Compound	Symmetry	System	Functional	Remark	E_vac − E_CBM [eV]
Y2Si2O7	P21/m	(001) surface, ending in 2 O over Si, from the bulk band edges	HSE06	-	2.18
C6H6CdN10O2S(1 0 1) surface	P-1	2 O (out of C2H2O2N) termination above S (out of NS), N (out of NS), N, HN2, C2H2N (out of C2H2O2N) and CHN, from the bulk band edges	HSE06	-	3.05
Sc7CBr12	R3	(13-41) surface, ending in 3 Br (out of CBr12) over Sc, 3 Sc, CBr9 (out of CBr12) and 3 Sc, from the bulk band edges	r²SCAN+rVV10	-	3.65
orthorhombic calcium zirconate(0 0 1) surface	Pnma	2 O termination above O, from the bulk band edges	r2SCAN	-	1.76
MgInBr3(1 0 1) surface	Pnma	In termination above Br, In, 2 Br and Mg, from the bulk band edges	r²SCAN+rVV10	-	2.89
NH4Sn(SO4)F(0 0 1) surface	P21/c	HO (out of HO2) termination above O, NS (out of NHS), H (out of NHS), O, 2 H, F, O (out of HO2), Sn, Sn, HO2, F, O, 2 H, O, NHS, NHS, O, 2 H, O, F, HO2 and Sn, from the bulk band edges	HSE06	-	2.51
Ba4TiAs4(2 1 0) surface	P-43n	BaAs (out of Ba5As) termination above Ba4As (out of Ba5As), BaAs, BaAs5, Ti, Ba5As (out of Ba5As2) and Ba2As5, from the bulk band edges	r²SCAN+rVV10	-	2.09
alpha-gadolinium pyrosilicate(0 1 0) surface	-	O (out of 3 O) termination above O, 2 O (out of 3 O) and Si, from the bulk band edges	r2SCAN	-	3.10
vanadium fluorophosphate(1 1 -1) surface	C2/c	half a layer of O termination above P, half a layer of O and 2 O, from the bulk band edges	r²SCAN+U	-	8.41
ammonium tetrafluoroaluminate(0 0 1) surface	P42/mbc	half a layer of H termination above half a layer of N, half a layer of H and F, from the bulk band edges	r²SCAN+rVV10	-	-1.49
Ge3As2P	C2/m	(20-1) surface, ending in P over 2 As, from the bulk band edges	HSE06	-	3.94
CuAu-ordered GaAlAs2	P-4m2	(100) surface, ending in AlAs over GaAs, from the bulk band edges	r2SCAN	-	3.84
γ-manganese selenide(11-20) surface	-	MnSe termination above MnSe, from the bulk band edges	r2SCAN	-	3.63
Gd2OSe2(0 0 1) surface	Pnma	Se termination above Gd, Gd, O, Se and Se, from the bulk band edges	HSE06	-	3.95
KNaNdNbO5(0 0 1) surface	P4/nmm	half a layer of K termination above O, from the bulk band edges	r2SCAN	4f levels left out	0.49
Ba3SrO4	Cmmm	(010) surface, ending in BaSrO2 over Ba2O2, from the bulk band edges	HSE06	-	0.67
Ba2YInS5	Cmc21	(100) surface, ending in Ba2YInS5 over Ba2YInS5, from the bulk band edges	HSE06	-	2.85
black dioptase (CuSiO3)	R-3	(10-11) surface, ending in Cu over 2 O, from the bulk band edges	HSE06	-	3.31
Cs2IrCl6	Fm-3m	(111) surface, ending in Cs over 3 Cl, from the bulk band edges	r²SCAN+rVV10	-	5.71
ordered ZnSnAs0.5P1.5(2 0 -1) surface	C2	half a layer of As termination above Sn, from the bulk band edges	r2SCAN	-	3.85
Ca6GeO8(1 0 0) surface	Fm-3m	Ca2GeO4 termination above O, from the bulk band edges	r2SCAN	-	1.75
takedaite (calcium orthoborate)	-	(0001) facet, BO3 termination above 3 Ca, from the bulk band edges	r2SCAN	-	0.03
Ba2H3Br(10-11) surface	P-3m1	half a layer of H termination above H and Ba, from the bulk band edges	HSE06	-	1.28
CrWF6(11-20) surface	R-3	F termination above F and F, from the bulk band edges	HSE06	-	3.89
BiSb7Te12(0 0 1) surface	C2/m	8 Te termination above BiSb7, from the bulk band edges	r²SCAN+rVV10	-	4.37
ordered BeSn0.5Ge0.5P2(0 0 1) surface	I-4	half a layer of P termination above BeSn, from the bulk band edges	r2SCAN	-	3.46
Cu2MgSiTe4	I-42m	(101) surface, ending in half a plane of Mg over Te, from the bulk band edges	r²SCAN+rVV10	-	4.14
ErAsTe(1 0 2) surface	Pnma	As termination above Te, Te, As and Er, from the bulk band edges	HSE06	4f levels left out	4.68
NaCl-type potassium hydride(2 1 0) surface	-	half a layer of KH termination above KH, from the bulk band edges	HSE06	-	0.09
Sr2Cu3O4Cl2	I4/mmm	(001) surface, ending in half a plane of Cl over Sr, from the bulk band edges	HSE06	-	3.49
zircon-type yttrium orthovanadate(1 1 0) surface	-	2 O termination above YV, from the bulk band edges	HSE06	-	4.40
Ho2Zn(SO4)2(TeO3)2	P-1	(011) surface, ending in O over half a plane of S2O2, O, O and Ho, from the bulk band edges	HSE06	4f levels left out	4.71